Crystal	System	Theory	Remark	ΔG_r at 1 bar and 100 °C [kJ mol⁻¹]	ΔG_r at 1 bar and 200 °C [kJ mol⁻¹]	ΔG_r at 1 bar and 300 °C [kJ mol⁻¹]	ΔG_r at 1 bar and 400 °C [kJ mol⁻¹]
gas-phase reaction Al(CH3CH(CH3)O)(CH3)2 + Si(OH)2(OSiH3)2 → Al(OSi(OH)(OSiH3)2)(CH3)2 + CH3CH(CH3)OH	second reactant: a molecular model of a geminal silanol; surface modeled: silica	ωB97M-V//ωB97X-D3(BJ)	not checked against measurements; the pair has a much lower bound form, so the molecule may stay on the site instead; the new group bends back onto the metal, which a surface may not allow	-17.5	-14.8	-12.3	-9.9